Simulation summary

r2SCAN gives Sn_i^{0} in Pd3NiSn6 (P2_1/c) (vs. pure elements, 40 atoms/cell) a formation energy of 0.89 eV.
r2SCAN-L predicts that a neutral N vacancy (site 2 of 2) in Y3Zr2N4 (P-3m1) (36-atom cell, from the pure elements) (remark: doubtful: it includes the strain energy of another functional's geometry) has a formation energy of 4.07 eV.
SevenNet-l3i5 (machine-learned potential) predicts that V_Co^{0} (site 1 of 2) in MgCo6Zn6 (Immm) (vs. pure elements, 26 atoms/cell) has a formation energy of 0.70 eV.
PBEsol predicts that a neutral In vacancy (site 1 of 2) in Sc3In2AlN6 (Pmm2) (48-atom cell, from the pure elements) (remark: doubtful) has a formation energy of 4.41 eV.
r2SCAN gives V_Au^{0} (next to 2 Au and 10 Cu) in Au5Cu7 (C2/m) (Au-rich limit, 36-atom supercell) a formation energy of 1.33 eV.
PET-OMat-S (machine-learned potential) predicts that V_Pt^{0} in SrPtAl6 (P4/mmm) (vs. pure elements, 32 atoms/cell) has a formation energy of 3.76 eV.
r2SCAN gives Pt_Pd^{0} in ScPtPd2 (P4/mmm) (vs. pure elements, 32 atoms/cell) a formation energy of -0.31 eV.
HSE06 gives Sn_Pb^{0} (site 1 of 4) in Pb4Cd3SnSe8 (Pm) (vs. pure elements, 32 atoms/cell) a formation energy of 0.43 eV.
r2SCAN+D3(BJ)-ATM gives V_Mo^{0} (site 3 of 4) in NbMo15 (Pm-3m) (Mo-rich limit, 32-atom supercell) a formation energy of 3.63 eV.
PET-OMat-S+D3(BJ) (machine-learned potential) gives Zn_Sc^{0} in ScZnRhO4 (Imma) (vs. pure elements, 28 atoms/cell) a formation energy of 5.86 eV.
r2SCAN predicts that Cr_Ru^{0} (site 1 of 5) in CrRu5 (Cm) (Cr-rich limit, 36-atom supercell) has a formation energy of 0.59 eV.
PBEsol gives Te_i^{0} in t-Te (vs. pure elements, 27 atoms/cell) (remark: doubtful) a formation energy of 2.09 eV.
r2SCAN+SOC gives B_i^{0} in Hf3GaN2 (P6_3/mmc) (vs. pure elements, 48 atoms/cell) (remark: doubtful: it includes the strain energy of another functional's geometry) a formation energy of 0.35 eV.
AM05 gives Mg_i^{0} in Mg14InBi (P4/mmm) (vs. pure elements, 32 atoms/cell) (remark: doubtful: it includes the strain energy of another functional's geometry) a formation energy of 2.01 eV.
PBEsol gives Pt_Zn^{0} in RhPt2Zn (I4/mmm) (vs. pure elements, 32 atoms/cell) a formation energy of 0.72 eV.
r2SCAN+D3(BJ) gives Ge_Ga^{0} (4-fold site) in Sr2Zn4Ga3Ge (C222) (vs. pure elements, 30 atoms/cell) a formation energy of 0.08 eV.
r2SCAN predicts that Kr_i^{0} in AgCd2AlSe4 (I-42m) (vs. pure elements, 32 atoms/cell) has a formation energy of 2.89 eV.
SCAN+rVV10 predicts that Rh_Mg^{0} in Mg3Rh3In (R-3m) (vs. pure elements, 28 atoms/cell) (remark: doubtful: it includes the strain energy of another functional's geometry) has a formation energy of 2.23 eV.
AM05 gives a neutral Ti vacancy in TiNi3Si4 (Pm) (32-atom cell, from the pure elements) (remark: doubtful: it includes the strain energy of another functional's geometry) a formation energy of 2.53 eV.
r2SCAN+D3(BJ) predicts that Li_i^{0} in TiBiAl2O6 (R3) (vs. pure elements, 40 atoms/cell) (remark: doubtful: it includes the strain energy of another functional's geometry) has a formation energy of 0.03 eV.
WC predicts that Rh_Al^{0} in Nb2RhAl3 (P6_3/mmc) (vs. pure elements, 36 atoms/cell) (remark: doubtful: it includes the strain energy of another functional's geometry) has a formation energy of 0.38 eV.
HSE06 gives Au_Ga^{0} (site 2 of 3) in Ca4AuGa3 (Pmm2) (vs. pure elements, 32 atoms/cell) (remark: doubtful: it includes the strain energy of another functional's geometry) a formation energy of -0.31 eV.
PBEsol gives Cr_Ni^{0} in L12 CrNi3 (Pm-3m) (Cr-rich limit, 32-atom supercell) (remark: doubtful) a formation energy of 0.32 eV.
PBEsol predicts that a neutral Ge-on-Au antisite in ZrAuGe2 (P4/mmm) (32-atom cell, from the pure elements) (remark: doubtful) has a formation energy of 0.65 eV.